orthorhombic Al₃InPAs₂Sb (Amm2), neutral In-on-Al antisite defect (InAl) (next to 2 As, 2 P and 2 Sb), 32-atom cell; DFT (r2SCAN); near-Fermi-level density of states (DOS, window half-width ≈ 0.4 eV) 0.343 states/eV per atom
Si₃H, two-dimensional structure, with Cl for the outermost H; DFT (PBEsol); mean nearest-neighbour distance 2.203 Å; thickness between the outermost atoms 11.20 Å; substituent–host nearest-neighbor distance in the film 2.062 Å
orthorhombic AgCuIn₄ (Cmme), (110) slab, 7.0 Å film; optB88-vdW; work function Φ 4.27 eV
low cristobalite (silicon(IV) oxide); DFT (PBEsol); lattice constant a 5.046 Å; c-axis lattice parameter 7.036 Å; ρ 2.227 g/cm³; mean nearest-neighbour distance 1.620 Å; minimum interatomic distance 1.620 Å [experimental value: a = 4.971, c = 6.928 Å (α-cristobalite, 296 K), density 2.26 g/cm³ (cristobalite, X-ray density, phase in fly ash sintered at 1200 C, X-ray diffraction)]